Calculated properties

| crystal | space group | case | theory | remark | result |
|---|---|---|---|---|---|
| Ta4NbC5 | I4/mmm | - | TPSS | - | calculated E_g 0.00 eV |
| CdCl2 | P-3m1 | - | DFT-PBE | doubtful: it includes the strain energy of another functional's geometry | ΔE relative to R-3m 1.27 meV per atom |
| Ba3Nb2SnO9 | Cmmm | - | DFT-PBEsol | doubtful: it includes the strain energy of another functional's geometry | ΔH_f -2.80 eV per atom |
| Co3Pd | Imm2 | ferromagnetic (100) sheets with alternating magnetization | LAK | doubtful: it includes the strain energy of another functional's geometry | relative energy (reference: run with ferromagnetic initial moments) 294.7 meV per Co atom |
| RuCo6Ni | Pm | - | DFT-PBEsol | - | magnetic moment per atom 1.26 μB per atom |
| In2Ga2AlSb5 | R3m | +1.5% biaxial strain parallel to (0001) | DFT-PBE | - | unit-cell parameter a 4.587 Å; c-axis lattice parameter 54.90 Å; crystal density 5.004 g/cm^3; mean nearest-neighbour (NN) spacing 2.749 Å; smallest first-neighbour distance of gallium 2.694 Å; longest Ga bond length in the first coordination shell 2.771 Å |
| SnSe2 | - | atomically thin sheet | DFT (r2SCAN) | - | calculated minimum direct band gap 1.384 eV |
| GeSi7 | Amm2 | - | DFT (r2SCAN) | - | mean atomic volume 20.4 Å3/atom |